{"compound": "Sc6Ir7Al16", "space_group": "Fm-3m", "method": "DFT-r2SCAN", "site moments (Sc) [μB]": 0.07}
{"compound": "Rb3TbHo2O6", "space_group": "C2/m", "method": "r2SCAN shifted to the HSE06 gap", "remark": "4f levels left out", "onset of direct absorption at 1 per μm [eV]": 5.25, "calculated onset above band gap [eV]": 0.17, "onset of direct absorption at 10 per μm [eV]": 5.55, "direct absorption at 589 nm [per μm]": 0.00, "efficiency of an ideal solar cell 0.5 μm thick by direct absorption [%]": 0.0}